Calculated properties

At the DFT-PBEsol level, a neutral Ge-on-Ni antisite in SrNi2Ge in P63/mmc (32-atom cell, from the pure elements) shows a defect formation enthalpy ΔH_f of 0.1 eV.
According to r2SCAN+rVV10, a neutral F-site vacancy (next to 1 Au) in CuAuF5 in C2/c, monoclinic (28-atom cell, μ_i = μ_i(pure element)) has a defect formation enthalpy ΔH_f of 2.4 eV.
According to DFT-r2SCAN, a neutral Si-site vacancy (site 4 of 4) in Ti4RuNi3Si4 in Pm, monoclinic (24-atom cell, μ_i = μ_i(pure element)) has a defect formation enthalpy ΔH_f of 3.7 eV.
At the DFT-r2SCAN level, a neutral H-site vacancy (site 1 of 3) in caesium octahydrotriborate (CsB3H8) in Cmcm, orthorhombic (72-atom cell, μ_i = μ_i(pure element)) shows a defect formation enthalpy ΔH_f of 1.7 eV.
According to DFT-PBEsol, a neutral Ru-on-Ni antisite in RuIr6Ni in P4/mmm (32-atom cell, from the pure elements) has a defect formation enthalpy ΔH_f of -0.4 eV.
According to rVV10, a neutral S-site vacancy (site 1 of 5) in Mo3ReS5Se3 in Cm, monoclinic (24-atom cell, μ_i = μ_i(pure element)) has a defect formation enthalpy ΔH_f of 3.2 eV.
According to DFT-r2SCAN, a neutral O-site vacancy (site 4 of 9) in YAM (yttrium aluminum monoclinic) (60-atom cell, μ_i = μ_i(pure element)) has a defect formation enthalpy ΔH_f of 6.6 eV.
According to DFT-r2SCAN, a neutral H interstitial in Sn2Ge3SiN8 in R3m (28-atom cell, from the pure elements) has a defect formation enthalpy ΔH_f of 1.7 eV.
At the MACE-MPA-0 (machine-learned potential) level, a neutral S-site vacancy (next to 2 Cd and 4 Pb) in Pb6CdSnS8 in P2/m, monoclinic (32-atom cell, μ_i = μ_i(pure element)) shows a defect formation enthalpy ΔH_f of 1.7 eV.
According to DFT-PBEsol, a neutral Ni-on-Ge antisite (10-fold site) in Ni7Ge4 in P-6m2 (33-atom cell, Ni-rich) has a defect formation enthalpy ΔH_f of -0.6 eV.
According to DFT-PBEsol, a neutral Ge-on-Al antisite in Co6AlGe in P4/mmm (32-atom cell, from the pure elements) has a defect formation enthalpy ΔH_f of 0.5 eV.
According to DFT-HSE06, a neutral O interstitial in Cu4In3AlO8 in C2/m (32-atom cell, from the pure elements) (remark: doubtful: it includes the strain energy of another functional's geometry) has a defect formation enthalpy ΔH_f of 0.0 eV.
At the vdW-DF2 level, neutral In on the Pt site in SrMg2PtIn in I4mm, tetragonal (25-atom cell, μ_i = μ_i(pure element)) (remark: doubtful: it includes the strain energy of another functional's geometry) shows a defect formation enthalpy ΔH_f of 2.4 eV.
At the DFT-PBEsol level, a neutral Ti-site vacancy in Ti2MoAu in Fm-3m, cubic (32-atom cell, μ_i = μ_i(pure element)) shows a defect formation enthalpy ΔH_f of 2.7 eV.
According to DFT-r2SCAN, a neutral Si-site vacancy (site 1 of 5) in SiSn in Imm2, orthorhombic (Sn-rich case, periodic cell with 30 atoms) has a defect formation enthalpy ΔH_f of 2.3 eV.
At the optB88-vdW level, neutral Al on the Mn site in TaVMn2Ir2Al2 in P-4m2, tetragonal (32-atom cell, μ_i = μ_i(pure element)) (remark: doubtful: it includes the strain energy of another functional's geometry) shows a defect formation enthalpy ΔH_f of 1.3 eV.